DFT results

Calculations on the 12 non-hydroxyl O atoms (those within 4 Å of the defect) at interstitial H (charge +1; as a hydroxyl; nearest metals Zn at 2.2 Å, Ga at 2.3 Å, In at 2.4 Å, In at 2.6 Å and Zn at 2.7 Å) in a-InGaZnO₄ with r2SCAN (remark: not checked against measurements; a learned potential made the glass; without the cell's charged background, about 0.2 eV higher per unit of positive charge) yield a mean initial-state O 1s binding-energy shift (relative to the same atoms without the defect) of 0.14 eV.